| crystal | space group | case | theory | remark | energy of formation [eV/atom] |
|---|---|---|---|---|---|
| Cu2SiSe3 | Cm | Cm order with 50% unlike pairs | hybrid DFT (HSE06) | doubtful: it includes the strain energy of another functional's geometry | -0.30 |
| tetragonal neptunium hexaboride | P4/mmm | - | DFT (PBEsol) | - | -0.21 |